Calculated properties

formula, space group, case, functional, remark, result
LiGe, I41/amd, r2SCAN structure, r²SCAN + Boltzmann transport with a constant mean free path, this method missed its lab check, Hall carrier concentration n_H at 295 K (from the magnitude of the mean R_H) 1.49 ×10²² cm⁻³; Hall mobility per nm of mean free path at 295 K 2.29 cm²/Vs
SiH₄ on Pt(111) bearing a (2×2) quarter layer of O at fcc sites, -, "intact molecule, surface coverage 0.94 nm^-2", rev-vdW-DF2, "not checked against measurements; at best metastable, as a reacted form is lower in r2SCAN+rVV10", adsorption energy E_ads (negative = exothermic) -0.25 eV